Calculated properties

monoclinic BiCoO3 [P2_1/m, #11], element: O, temperature: 1200, vacancies: 2 / PET-MAD corrected by r2SCAN+U, by classical dynamics (remark: an upper limit) / log10 of O's tracer diffusion coefficient (or its upper limit) at 1200 K with 2% of its sites empty, in dynamics under a potential corrected by DFT -6.56 cm²/s / log ionic conductivity of O (or its upper limit) at 1200 K with 2% of its sites empty -1.12 log₁₀ of S/cm
rhombohedral Bi2MgO6Zr [R3, #146], element: O, temperature: 1200, vacancies: 2 / PET-MAD corrected by r2SCAN, by classical dynamics (remark: an upper limit) / log10 of O's tracer diffusion coefficient (or its upper limit) at 1200 K with 2% of its sites empty, in dynamics under a potential corrected by DFT -6.16 cm²/s / log ionic conductivity of O (or its upper limit) at 1200 K with 2% of its sites empty -0.66 log₁₀ of S/cm
La2MgNiO6 [R-3], element: O, temperature: 1200, vacancies: 2 / PET-MAD corrected by r2SCAN+U, by classical dynamics (remark: an upper limit) / log10 of O's tracer diffusion coefficient (or its upper limit) at 1200 K with 2% of its sites empty, in dynamics under a potential corrected by DFT -8.31 cm²/s / log ionic conductivity of O (or its upper limit) at 1200 K with 2% of its sites empty -2.83 log₁₀ of S/cm
monoclinic LaO4Ta [C2/c, #15], element: O, temperature: 1200, vacancies: 2 / PET-MAD corrected by r2SCAN, by classical dynamics / log10 of O's tracer diffusion coefficient (or its upper limit) at 1200 K with 2% of its sites empty, in dynamics under a potential corrected by DFT -6.74 cm²/s / log ionic conductivity of O (or its upper limit) at 1200 K with 2% of its sites empty -1.35 log₁₀ of S/cm / activation energy of O's diffusion with 2% of its sites empty, in dynamics under a potential corrected by DFT 0.47 eV
monoclinic O3W [P2_1/c, #14], element: O, temperature: 1200, vacancies: 2 / PET-MAD corrected by r2SCAN, by classical dynamics / log10 of O's tracer diffusion coefficient (or its upper limit) at 1200 K with 2% of its sites empty, in dynamics under a potential corrected by DFT -6.85 cm²/s / log ionic conductivity of O (or its upper limit) at 1200 K with 2% of its sites empty -1.36 log₁₀ of S/cm / activation energy of O's diffusion with 2% of its sites empty, in dynamics under a potential corrected by DFT 0.50 eV
tetragonal scheelite BiO4V, element: O, temperature: 1200, vacancies: 2 / PET-MAD corrected by r2SCAN, by classical dynamics (remark: an upper limit) / log10 of O's tracer diffusion coefficient (or its upper limit) at 1200 K with 2% of its sites empty, in dynamics under a potential corrected by DFT -7.15 cm²/s
monoclinic CuLa3O5 [Pm, #6], element: O, temperature: 1200, vacancies: 2 / PET-MAD corrected by r2SCAN, by classical dynamics (remark: an upper limit) / log10 of O's tracer diffusion coefficient (or its upper limit) at 1200 K with 2% of its sites empty, in dynamics under a potential corrected by DFT -7.29 cm²/s / log ionic conductivity of O (or its upper limit) at 1200 K with 2% of its sites empty -2.02 log₁₀ of S/cm